First-principles data

formula	symmetry	system	theory	remark	result	measured
Ni2Co5Cu	No. 65	-	LDA	-	net magnetic moment μ 1.11 μB/atom	-
NbW4	No. 87	-	r²SCAN	-	elastic constant C33 499.1 GPa; elastic constant C44 119.2 GPa; Hill-averaged Poisson ratio 0.299; longitudinal sound speed in the polycrystalline material 5.239 km s⁻¹; transverse acoustic velocity v_T in polycrystalline form 2.806 km s⁻¹; elastic-constant Debye temperature T_D 368.3 K	-
Ag2CdTiSSe3	No. 38	-	GGA-PBEsol	-	enthalpy of formation -0.46 eV/atom	-
YCuAl4Ge2	No. 166	-	MACE-MPA-0 (machine-learned potential)	-	elastic constant C44 38.09 GPa; Hill-averaged Poisson ratio 0.293; longitudinal sound speed in the polycrystalline material 5.467 km s⁻¹; transverse acoustic velocity v_T in polycrystalline form 2.958 km s⁻¹; elastic-constant Debye temperature T_D 368.0 K	-
B4P3As	No. 156	strained +3.6% in shear between [11-20] and [1-100]	GW (G0W0 from r2SCAN)	-	calculated lowest direct bandgap 2.923 eV	-
C3H9ClSi	P21/m	+3.6% shear strain between [001] and [010]	M08-SO	-	calculated bandgap energy 9.11 eV	-
SnGe2S3	No. 11	-	r2SCAN+rVV10	-	mean distance between the S site and its first-shell neighbors 2.553 angstrom	-
Mn2PdNiSb2	No. 160	(0001) biaxial strain, ε = +2%	GGA-PBEsol	-	D(E) averaged from about 0.2 eV below to about 0.2 eV above E_F 0.280 states/eV per atom; spin polarisation in the vicinity of the Fermi level 74.13 %; maximum local spin moment 3.779 μB; energy difference ΔE with respect to the unstrained lattice 7.504 meV/atom; avg. in-plane stress (+ = tension) 3.404 GPa	-
Sc2CF2	P-3m1	-	vdW-DF-cx	-	arithmetic mean of the Voigt and Reuss shear moduli 50.61 GPa; E_VRH 118.9 GPa; elastic constant C11 257.6 GPa; elastic constant C12 64.74 GPa; elastic constant C13 32.89 GPa	-
C34H26	No. 2	at 1.5 GPa	DD-RSH-CAM	-	calculated lowest direct bandgap 3.270 eV	-
Sc3CuO	No. 63	ε_[100] = -1%, uniaxial	r²SCAN	-	D(E) averaged from about 0.2 eV below to about 0.2 eV above E_F 0.826 states/eV per atom; energy difference ΔE with respect to the unstrained lattice 0.827 meV/atom; applied uniaxial stress (σ > 0 for tension) -1.571 GPa	-
Pb2Hf2ZrO8	No. 12	-	r²SCAN	-	mean distance between the lead site and the 6 closest atoms 2.667 angstrom	-
Na2CrO4	No. 148	(0001) biaxial strain, ε = -1%	r²SCAN	-	length of lattice vector a 14.64 angstrom; lattice parameter c 9.998 angstrom; mass per unit volume 2.610 g/cm3; average nearest-neighbor distance 1.822 angstrom; shortest O–X distance (X in the first shell) 1.635 angstrom; longest O–X distance (X = first-shell neighbor) 1.651 angstrom	unstrained Na2CrO4 (orthorhombic, Cmcm): density 2.723 g/cm³ (298 K)
TiCoP	No. 216	-	PET-OMat-S (machine-learned potential)	without LO-TO splitting	highest Γ-point phonon frequency 330 1/cm	-
TlTe2	No. 12	-	PET-OMAD-S (machine-learned potential)	-	arithmetic mean of the Voigt and Reuss shear moduli 7.07 GPa; E_VRH 18.60 GPa; Hill-averaged Poisson ratio 0.315; longitudinal sound speed in the polycrystalline material 1.849 km s⁻¹; transverse acoustic velocity v_T in polycrystalline form 0.962 km s⁻¹; elastic-constant Debye temperature T_D 99.63 K	-
NbMoB2	No. 38	-	SevenNet-0 (machine-learned potential)	-	atomic volume 11.0 A^3/atom	-
SrCaZr2O6	No. 123	-	r²SCAN	-	onset of the high-absorption region (α ≥ 10/μm) 4.880 eV; reflectance R at λ = 589 nm 12.57 %; optical constant n at 589 nm 2.098; extinction coefficient κ (λ = 589 nm) 0.000; optical constant n at 193 nm 2.548; extinction coefficient κ (λ = 193 nm) 1.454	-
RuIn2	No. 123	-	MACE-MPA-0 (machine-learned potential)	-	arithmetic mean of the Voigt and Reuss shear moduli 51.63 GPa; E_VRH 130.4 GPa; Hill-averaged Poisson ratio 0.262; longitudinal sound speed in the polycrystalline material 4.352 km s⁻¹; transverse acoustic velocity v_T in polycrystalline form 2.470 km s⁻¹; elastic-constant Debye temperature T_D 293.4 K	-
TiNbMoCu	No. 47	(001) biaxial strain, ε = +0.5%	GGA-PBEsol	-	calculated bandgap energy 0.00 eV	-
Ag7Ni3	No. 12	-	MACE-MPA-0 (machine-learned potential)	-	lowest q = 0 optical phonon frequency ν_opt (minus sign if imaginary) 53.64 1/cm	-
Cd5SSeTe3	R3m	R3m order with 29% unlike pairs	GGA-PBEsol	-	energy relative to the R3m ordering with 14% unlike pairs 1.067 meV/atom	-
TaNb2W4Ti	No. 166	-	GAM	-	enthalpy of formation 0.01 eV/atom	-
BaOsGeO6	P312	-	r²SCAN	doubtful: the gap is so narrow that the bands may be inverted	m_e* 2.62 m_0	-
LaLuO3	P3m1	+0.75% uniaxial strain along [11-20]	GGA-PBEsol	-	atomic volume 14.3 A^3/atom	-